{"compound": "amorphous InGaZnO4 of low density (4.75 g/cm³)", "system": "metal with a share of the trapped electrons at an O vacancy (charge 0)", "method": "HSE06 on r²SCAN geometries", "remark": "such values missed their lab check; a learned potential made the glass; some sites aren't minima in HSE06; some sites include a lasting rearrangement of the glass", "size of the quadrupole coupling C_Q of ⁷¹Ga (mean over 16 sites where that is Ga) [MHz]": 19.1, "size of the quadrupole coupling C_Q of ⁷¹Ga (lowest of 16 sites where that is Ga) [MHz]": 10.3, "size of the quadrupole coupling C_Q of ⁷¹Ga (highest of 16 sites where that is Ga) [MHz]": 28.7, "scatter (1σ) of the size of the quadrupole coupling C_Q of ⁷¹Ga (over 16 sites where that is Ga) [MHz]": 6.8}